DFT results

We ran DD-PBE0 on HSE06 geometries on the (Zr_Hf–C_O) defect complex in ferroelectric orthorhombic hafnium oxide (charge +1, spin 1/2, on the O site with 4 Hf at a mean 2.18 Å, about C1 symmetry, nucleus: Hf with 6 O at 2.02 to 2.35 Å and 1 C at 2.52 Å, 2.52 Å from the atom with the most spin) (remark: the electron may be partly the host's own) and found that its ∫(ρ↑ − ρ↓) dV over the atom's Voronoi cell is 0.038 electrons.